DFT results

TiAgZnIn [P4mm], Cd substituting for In, 1 in 8
functional: DFT (PBEsol)
density of states within about 0.4 eV of the Fermi level: 0.601 states/eV per atom

Mg14CuBi intermetallic [P-6m2], Mn(Mg) (next to 12 Mg), 1-in-28 replacement
functional: HSE12
density of states within about 0.4 eV of the Fermi level: 0.346 states/eV per atom
spin polarisation near the Fermi level: -3.67 %
net spin moment of the cell: 3.899 μB
largest spin moment on one atom: 4.685 μB

VMoSb4 (vanadium molybdenum antimonide) [Cm], W(Mo), 1-in-6 replacement
functional: mBEEF
density of states within about 0.4 eV of the Fermi level: 0.491 states/eV per atom

4Hb-TaS2 [P63/mmc], Cd(Ta) (site 2 of 2), 1-in-12 replacement
functional: BEEF-vdW
density of states within about 0.4 eV of the Fermi level: 0.479 states/eV per atom

Ta2NbWCo8 [P3m1], neutral Co vacancy (site 4 of 4), 36-atom cell
functional: hybrid DFT (HSE06)
density of states within about 0.4 eV of the Fermi level: 0.451 states/eV per atom
spin polarisation near the Fermi level: 7.35 %
net spin moment of the cell: 51.44 μB
largest spin moment on one atom: 2.193 μB

Sc15Mo3N17F [P1]
functional: hybrid DFT (HSE06)
density of states within about 0.4 eV of the Fermi level: 0.218 states/eV per atom

YNi3Tl2 intermetallic [Cmmm]
functional: DFT (r2SCAN)
density of states within about 0.4 eV of the Fermi level: 0.872 states/eV per atom

Ru2CuO6 (ruthenium copper oxide) [P42/mnm], V(Cu)^0, 36-atom supercell
functional: r2SCAN+D3(BJ)
density of states within about 0.4 eV of the Fermi level: 0.539 states/eV per atom

LaCo2Zn5 intermetallic [Immm], Zn(i)^0, 32-atom supercell
functional: BEEF-vdW
density of states within about 0.4 eV of the Fermi level: 0.658 states/eV per atom

NbCo4Ni intermetallic [F-43m]
functional: r2SCAN-L
density of states within about 0.4 eV of the Fermi level: 1.302 states/eV per atom
spin polarisation near the Fermi level: -60.98 %
largest spin moment on one atom: 1.418 μB

La3Ru2Zn9 intermetallic [C2/m], La(i)^0, 28-atom supercell
functional: HISS
density of states within about 0.4 eV of the Fermi level: 0.510 states/eV per atom

Ba2As (barium arsenide) [I4/mmm], P(As), 1-in-10 replacement
functional: hybrid DFT (HSE06)
density of states within about 0.4 eV of the Fermi level: 0.436 states/eV per atom

BaPtZn [P63/mmc], In substituting for Zn, 1 in 12
functional: MS-B86bl
density of states within about 0.4 eV of the Fermi level: 0.457 states/eV per atom

Ti3TaAl2N2 (titanium tantalum aluminum nitride) [P3m1], O(N) (next to 3 Ta and 3 Ti), 1-in-8 replacement
functional: r2SCAN+D3(BJ)
density of states within about 0.4 eV of the Fermi level: 0.427 states/eV per atom

Zr3PdHg4 [I4/mmm]
functional: DFT (r2SCAN)
density of states within about 0.4 eV of the Fermi level: 0.862 states/eV per atom
shear modulus (Hill average): 33.29 GPa
Young's modulus (Hill average): 90.82 GPa
Poisson's ratio (Hill average): 0.364
longitudinal speed of sound in a polycrystal: 3.619 km/s
transverse speed of sound in a polycrystal: 1.673 km/s

Ba4MgAg2 intermetallic [P63/mmc], Mg(Ag)^0, 42-atom supercell
functional: SOGGA
density of states within about 0.4 eV of the Fermi level: 0.988 states/eV per atom

Ba3Mg6CuAg2In3 [Fmm2]
functional: SOGGA
density of states within about 0.4 eV of the Fermi level: 0.663 states/eV per atom

Mo3ReS6Se2 [Imm2], Ta substituting for Mo (next to 6 S), 1 in 6
functional: r2SCAN+D3(BJ)
density of states within about 0.4 eV of the Fermi level: 0.147 states/eV per atom

In5GaP2Sb4 [P1]
functional: DFT (LDA)
density of states within about 0.4 eV of the Fermi level: 0.074 states/eV per atom

Pd2Au2Cu intermetallic [C2/m]
functional: TPSS
remark: doubtful: the average over energy may be far from the value at the Fermi level itself, and can even change the other way
density of states within about 0.4 eV of the Fermi level: 0.512 states/eV per atom

WSi4C5 [R3m], Sn substituting for Si (site 4 of 4), 1 in 16
functional: optB88-vdW
remark: doubtful: the cells may differ in a second way, such as a distortion that only some of them made, so their differences needn't come from the stated change
density of states within about 0.4 eV of the Fermi level: 0.233 states/eV per atom

PdCuZn2 [P4/mmm], Pt substituting for Pd, 1 in 8
functional: DFT (r2SCAN)
density of states within about 0.4 eV of the Fermi level: 0.307 states/eV per atom

Hf4SiN2 [Cmcm], Ge(Si), 1-in-4 replacement
functional: rev-vdW-DF2
density of states within about 0.4 eV of the Fermi level: 0.361 states/eV per atom

Hf3TiSe4Te4 [P3m1]
functional: optB88-vdW
density of states within about 0.4 eV of the Fermi level: 0.355 states/eV per atom

Au5Zn2 intermetallic [C2/c]
functional: r2SCAN+D3(BJ)-ATM
density of states within about 0.4 eV of the Fermi level: 0.249 states/eV per atom

Ru2AlSi (ruthenium aluminum silicide) [P4/mmm], Pt(Ru), 1-in-16 replacement
functional: hybrid DFT (HSE06)
remark: doubtful
density of states within about 0.4 eV of the Fermi level: 0.164 states/eV per atom

Ti3TaGe2Si6 [C222], neutral Si-on-Ge antisite, 24-atom cell
functional: r2SCAN+SOC
density of states within about 0.4 eV of the Fermi level: 0.270 states/eV per atom

HfZr2Ti3N6 [P2/m], neutral C interstitial, 24-atom cell
functional: HISS
density of states within about 0.4 eV of the Fermi level: 0.272 states/eV per atom

HfPtPd2 [P4/mmm], Cu substituting for Pd, 12.5% Cu
functional: hybrid DFT (HSE06)
density of states within about 0.4 eV of the Fermi level: 0.479 states/eV per atom

Ga4Al4N7As [Cm], Hg(Al) (site 3 of 4), Hg doping level: 25%
functional: DFT (PBEsol)
remark: doubtful: the k-mesh, or the interpolation on it, may be too coarse
density of states within about 0.4 eV of the Fermi level: 0.164 states/eV per atom

La2Ni3P4 [P-4m2], neutral P vacancy (3-fold site), 36-atom cell
functional: DFT (r2SCAN)
density of states within about 0.4 eV of the Fermi level: 0.421 states/eV per atom

Zr4PtAg intermetallic [P4/mmm]
functional: hybrid DFT (HSE06)
density of states within about 0.4 eV of the Fermi level: 0.470 states/eV per atom